Calculations on Mo₂SSeTe₂ in P6̄m2 (P-6m2 order with 14% unlike pairs) with LDA (remark: doubtful: so small a gap may close between the k-points) yield a calculated band gap of 0.03 eV.
Calculations on As₂Te in P4/nmm with MACE-MPA-0 (machine-learned potential) (remark: doubtful: it includes the strain energy of another functional's geometry) yield an energy of formation of 0.06 eV/atom.
With LDA, we obtain for ZnGe₂O₅ in P1̄ a calculated smallest direct gap of 2.235 eV.
With r2SCAN, we obtain for Al₅P₄As in Imm2 a hole mass (harmonic mean over directions) of 0.450 m_e.